First-principles data

francium palladium telluride Fr<sub>2</sub>Pd<sub>3</sub>Te<sub>4</sub> (space group No. 69), (110)-oriented surface, 6.0-Å-thick slab by hybrid DFT (HSE06) -> ionization potential (IP) 3.53 eV